Calculated properties

Within r2SCAN+U and HSE06, KCo(HCO2)3 (P6322) is found to have a frequency of the strongest IR mode of 1580 1/cm, an integrated molar absorption coefficient of the strongest IR band of 2877 km/mol, a total infrared intensity of 6728 km/mol and an ω_LO,max of 3033 1/cm.
CaTiF6 (calcium titanium fluoride) (Fm-3m) was studied in r2SCAN, where its frequency of the strongest IR mode equals 552 1/cm, its integrated molar absorption coefficient of the strongest IR band equals 2833 km/mol, its total infrared intensity equals 3783 km/mol and its ω_LO,max equals 703 1/cm.
Within r2SCAN+rVV10 and r2SCAN, Ba2TiS4 (barium titanium sulfide) (Pnma) is found to have a frequency of the strongest IR mode of 461 1/cm, an integrated molar absorption coefficient of the strongest IR band of 620 km/mol, a total infrared intensity of 2692 km/mol and an ω_LO,max of 505 1/cm.
Within r2SCAN+U and HSE06, Cr3Ba5O12F (P63) is found to have a frequency of the strongest IR mode of 748 1/cm, an integrated molar absorption coefficient of the strongest IR band of 4211 km/mol, a total infrared intensity of 13220 km/mol and an ω_LO,max of 890 1/cm.
MnPdO4 (manganese palladium oxide) (C2/m) was studied in r2SCAN+U+rVV10 and HSE06, where its frequency of the strongest IR mode equals 495 1/cm, its integrated molar absorption coefficient of the strongest IR band equals 1829 km/mol, its total infrared intensity equals 5250 km/mol and its ω_LO,max equals 686 1/cm.
Gd2Ti4O11 (gadolinium titanium oxide) (C2/c) was studied in r2SCAN and HSE06, where its frequency of the strongest IR mode equals 250 1/cm, its integrated molar absorption coefficient of the strongest IR band equals 2226 km/mol, its total infrared intensity equals 22790 km/mol and its ω_LO,max equals 855 1/cm.
Within r2SCAN, Dy3Se4O12F (P63mc) is found to have a frequency of the strongest IR mode of 699 1/cm, an integrated molar absorption coefficient of the strongest IR band of 2947 km/mol, a total infrared intensity of 10334 km/mol and an ω_LO,max of 893 1/cm.
Fe2Ti2O7 (iron titanium oxide) (C2/m) was studied in r2SCAN+U and HSE06, where its frequency of the strongest IR mode equals 659 1/cm, its integrated molar absorption coefficient of the strongest IR band equals 2512 km/mol, its total infrared intensity equals 16253 km/mol and its ω_LO,max equals 1027 1/cm.
Within r2SCAN+U and PBEsol+U, InCrF4 (indium chromium fluoride) (C2/c) is found to have a frequency of the strongest IR mode of 509 1/cm, an integrated molar absorption coefficient of the strongest IR band of 724 km/mol, a total infrared intensity of 2388 km/mol and an ω_LO,max of 616 1/cm.
Cu2BiYO2S2 (P4mm) was studied in r2SCAN, where its frequency of the strongest IR mode equals 332 1/cm, its integrated molar absorption coefficient of the strongest IR band equals 2645 km/mol, its total infrared intensity equals 6404 km/mol and its ω_LO,max equals 556 1/cm.
YLiSiO4 (P21/c) was studied in r2SCAN, where its frequency of the strongest IR mode equals 905 1/cm, its integrated molar absorption coefficient of the strongest IR band equals 788 km/mol, its total infrared intensity equals 4731 km/mol and its ω_LO,max equals 1036 1/cm.
Within r2SCAN, Ti3O3N2 (Cm) is found to have a frequency of the strongest IR mode of 418 1/cm, an integrated molar absorption coefficient of the strongest IR band of 6263 km/mol, a total infrared intensity of 19605 km/mol and an ω_LO,max of 896 1/cm.
AuP2O6 (C2/c) was studied in r2SCAN and HSE06, where its frequency of the strongest IR mode equals 1038 1/cm, its integrated molar absorption coefficient of the strongest IR band equals 2319 km/mol, its total infrared intensity equals 7740 km/mol and its ω_LO,max equals 1310 1/cm.
YSb3S6 (P21/m) was studied in r2SCAN+rVV10 and r2SCAN, where its frequency of the strongest IR mode equals 179 1/cm, its integrated molar absorption coefficient of the strongest IR band equals 1414 km/mol, its total infrared intensity equals 6022 km/mol and its ω_LO,max equals 361 1/cm.
Mn4Si7 (manganese silicide) (P-4c2) was studied in r2SCAN and PBEsol+U, where its frequency of the strongest IR mode equals 445 1/cm, its integrated molar absorption coefficient of the strongest IR band equals 5581 km/mol, its total infrared intensity equals 21562 km/mol and its ω_LO,max equals 543 1/cm.
Within r2SCAN, Y2Ag3BiS6 (yttrium silver bismuth sulfide) (C2/m) is found to have a frequency of the strongest IR mode of 152 1/cm, an integrated molar absorption coefficient of the strongest IR band of 1659 km/mol, a total infrared intensity of 6521 km/mol and an ω_LO,max of 288 1/cm.
Within r2SCAN and HSE06, RuScSbO6 (P42nm) is found to have a frequency of the strongest IR mode of 445 1/cm, an integrated molar absorption coefficient of the strongest IR band of 2987 km/mol, a total infrared intensity of 10690 km/mol and an ω_LO,max of 792 1/cm.
HfZrS6 (hafnium zirconium sulfide) (Pm) was studied in r2SCAN+rVV10 and r2SCAN, where its frequency of the strongest IR mode equals 245 1/cm, its integrated molar absorption coefficient of the strongest IR band equals 677 km/mol, its total infrared intensity equals 1848 km/mol and its ω_LO,max equals 537 1/cm.
La2MgHfO6 (lanthanum magnesium hafnium oxide) (P21/c) was studied in r2SCAN, where its frequency of the strongest IR mode equals 235 1/cm, its integrated molar absorption coefficient of the strongest IR band equals 986 km/mol, its total infrared intensity equals 9253 km/mol and its ω_LO,max equals 639 1/cm.
trigonal GeSb2Te4 was studied in r2SCAN+rVV10 and r2SCAN, where its frequency of the strongest IR mode equals 14 1/cm, its integrated molar absorption coefficient of the strongest IR band equals 8021 km/mol, its total infrared intensity equals 8884 km/mol and its ω_LO,max equals 171 1/cm.
Within r2SCAN+rVV10 and r2SCAN, C3H12Li2N6O7S (C2/c) is found to have a frequency of the strongest IR mode of 3590 1/cm, an integrated molar absorption coefficient of the strongest IR band of 1420 km/mol, a total infrared intensity of 19606 km/mol and an ω_LO,max of 3608 1/cm.
Within r2SCAN, LuGaO3 (lutetium gallium oxide) (P63/mmc) is found to have a frequency of the strongest IR mode of 338 1/cm, an integrated molar absorption coefficient of the strongest IR band of 2151 km/mol, a total infrared intensity of 3568 km/mol and an ω_LO,max of 701 1/cm.
CaAgAlF6 (calcium silver aluminum fluoride) (P-31c) was studied in r2SCAN, where its frequency of the strongest IR mode equals 573 1/cm, its integrated molar absorption coefficient of the strongest IR band equals 886 km/mol, its total infrared intensity equals 2533 km/mol and its ω_LO,max equals 663 1/cm.
Within r2SCAN+rVV10 and r2SCAN, ReLiO2F4 (P-421m) is found to have a frequency of the strongest IR mode of 483 1/cm, an integrated molar absorption coefficient of the strongest IR band of 469 km/mol, a total infrared intensity of 2417 km/mol and an ω_LO,max of 1064 1/cm.